V₂Mn₅Co₂Al₃ in I4̄m2, (001) facet by DFT-r2SCAN -> surface formation energy 2.11 J/m2
Li₂Ti₅N₇ in C2/m, (203̄) facet by DFT-r2SCAN -> surface formation energy 1.25 J/m2
Mg₂SbN in P2/m, (102̄) facet by DFT-r2SCAN -> surface formation energy 0.68 J/m2
TlPbZrTaO₆ in R3m, (112̄0) facet by DFT-r2SCAN -> surface formation energy 0.94 J/m2
cinnabar mercury telluride in P3₁21, (101̄2) facet by DFT-r2SCAN -> surface formation energy 0.16 J/m2
Cu3Sn2Si3P6 in I-43m, (111) surface by DFT-PBEsol (remark: may be polar) -> surface formation energy 1.02 J/m2
CaTa2O6 in P-31m, (0001) surface by DFT-r2SCAN -> surface formation energy 0.78 J/m2
β-iron tetraphosphide in C2/c, (131) facet, no spin by DFT-r2SCAN -> surface formation energy 1.09 J/m2
half-Heusler ZrNiGe in F-43m, (100) surface, no spin by DFT-r2SCAN -> surface formation energy 2.14 J/m2
vanadium dioxide (VO₂) in P2₁/c, (111̄) facet by DFT-r2SCAN -> surface formation energy 0.66 J/m2
SrCu₂Be in R3̄m, (112̄6) facet by DFT-r2SCAN -> surface formation energy 1.02 J/m2
RbB₂PO₆ in Pna2₁, (120) facet by DFT-r2SCAN (remark: perhaps lowered by a distortion) -> surface formation energy 0.50 J/m2
CaFe2O4-type BaLa₂O₄, (101) facet by DFT-r2SCAN -> surface formation energy 0.88 J/m2
V2Mo3H in I-4m2, (102) surface by DFT-r2SCAN -> surface formation energy 3.04 J/m2
Li₅Al₁₀Nb₃V₂N₂₀ in P2₁, (103̄) facet by DFT-r2SCAN -> surface formation energy 1.70 J/m2
Bi₄PdTe₃ in R3m, (101̄7) facet by r2SCAN+rVV10 -> surface formation energy 0.46 J/m2
Pd₅Au₂In₂ in Cmcm, (191) facet by DFT-r2SCAN -> surface formation energy 1.18 J/m2
Ni₃CdZn₂Al₁₂ in P4/mmm, (001) facet, no spin by DFT-r2SCAN -> surface formation energy 1.03 J/m2
CaPd in Cmcm, (101) surface by DFT-PBEsol -> surface formation energy 0.77 J/m2
In₂AlF₉ in P321, (011̄2) facet by DFT-r2SCAN -> surface formation energy 0.91 J/m2
HfSn2Se4 in Pbam, (120) surface by r2SCAN+rVV10 -> surface formation energy 0.22 J/m2
Mg4VO5 in P63/mmc, (10-10) surface by r2SCAN+U -> surface formation energy 2.89 J/m2
Rb₂Pt in Fm3̄m, (331) facet by DFT-r2SCAN -> surface formation energy 0.22 J/m2
FeSb2 in Pnnm, (110) surface, no spin by DFT-PBEsol -> surface formation energy 1.22 J/m2
Nb₃W in P4/mmm, (112) facet by DFT-r2SCAN -> surface formation energy 2.70 J/m2
LiBe₂NOF₆ in P3₁21, (011̄2) facet by r2SCAN+D3 -> surface formation energy 0.40 J/m2
ScCuAl₄ in I4/mmm, (101) facet by DFT-r2SCAN -> surface formation energy 1.51 J/m2
HfNb14O33 in P-4m2, (001) surface by DFT-r2SCAN -> surface formation energy 0.96 J/m2
Zn₆GaAlSb₄Te₅ in P2₁, (301̄) facet by r2SCAN+rVV10 -> surface formation energy 0.57 J/m2
ZnIn₂SnAs₄ in I4̄2m, (102) facet by r2SCAN+rVV10 -> surface formation energy 0.75 J/m2
Sr₃PbO₄ in I4̄3m, (210) facet by DFT-r2SCAN -> surface formation energy 0.74 J/m2
NOF3 in R3m, (11-23) surface by r2SCAN+rVV10 -> surface formation energy 0.06 J/m2